Calculated properties

rev-vdW-DF2 gives c-[C(O)CCH₂CHCHCHCHCH]* + O* → c-[C(O)CCH₂CHCHCCHCH]* + OH* on Rh(100) (remark: not checked against measurements) an energy change of the surface reaction, each species adsorbed on its own of -0.21 eV. r²SCAN on HSE06 geometries gives a defect pair of an Y atom occupying an Al lattice site and a N monovacancy in aluminum nitride (AlN) (charge -1, spin 1, about Cs symmetry, nucleus: Y with 4 N at 2.20 to 2.89 Å, part of the defect and with the most spin) (remark: the ground state is unsure) a site spin magnetisation (Voronoi-cell integration) of 0.487 electrons. ωB97M-V/SMD//B3LYP-D4 gives HCl-induced splitting of ScCl₂(H₂O)-NHSc(OH)₂(H₂O) (ScN model cluster) at its Sc–N bond under aqueous conditions (3 additional explicit water molecules, 1 M preassociated etchant, incoming ligand binds to the metal first) (remark: this method missed its lab check; includes the metal's uptake of water; the metal may hold too few waters; forms with a further bridge, which can be much lower, were left out) a ΔG of the reactant complex vs. separated reactants (25 °C) of -129.8 kJ mol⁻¹, a free energy of the Sc–Cl bond-forming transition state TS1 relative to the isolated reactants at 25 °C of -103.8 kJ mol⁻¹, a G(intermediate) − G(separated reactants) at 25 °C (bond intact, new non-aqua ligand on the metal) of -151.2 kJ mol⁻¹, a Gibbs free energy of TS2 (Sc–N bond cleavage with H transfer) relative to the separated reactants at 25 °C of -79.8 kJ mol⁻¹ and a G_rel of the product complex (25 °C, reference: infinitely separated reactants) of -186.5 kJ mol⁻¹. r²SCAN on r²SCAN+rVV10 geometries predicts that intact adsorbed PH3 on bare, unpassivated amorphous Al₂O₃ (θ = 0.90 nm⁻²) (remark: one small patch, and a learned potential made the glass) has an E_vac(with adsorbate) − E_vac(without adsorbate) of -0.90 eV. r²SCAN+rVV10 gives zinc blende GaN with Mg on 8.33% of the cation sites and Ta on 4.17% of the cation sites (stress-free, one quasi-random Ga42Mg4Ta2N48 cell) an ECN of N of 3.9 and a mean bond length at N sites of 1.953 angstrom. r²SCAN+rVV10 predicts that a Cl atom (in Cl4W; bonded to W) of the adsorbed product of the step O-H* + WCl5 → O-WCl4* + HCl on hydroxylated monoclinic HfO2(-111), with 2.3 terminal OH and 2.3 bridging OH per nm² (coverage 0.76 per nm²) (remark: the product may have lower forms) has a bonded Cl–W distance of 2.30 angstrom and a height above the topmost non-hydrogen atom of the adsorbate-free surface of 3.2 angstrom. harmonic transition-state theory on rev-vdW-DF2 predicts that the reaction CH3OH* → CH3* + OH* on Ir(211) precovered with 1.6 hfac per nm² (1.82 nm² cell, hfac: hexafluoroacetylacetonate) (remark: this method missed its lab check on clean surfaces' barriers; any barrier to entering the layer is left out) has a common logarithm of the reaction probability per surface collision from the gas phase at 300 °C, layer blocking not included of -3.6. HSE06 predicts that B on Be's site next to Li on Be's site in wurtzite BeO (space group P63mc) (in its lowest form at each charge) (remark: the pair may not be bound; its two charges lie on unlike sites or axes; not checked against measurements) has a (0/2-) level relative to the valence band maximum of 7.98 eV, a pressure coefficient of ε(0/-2) − E_V of 30 meV/GPa and a pressure coefficient of the depth of the (0/-2) charge transition level below the conduction band edge of 20 meV/GPa.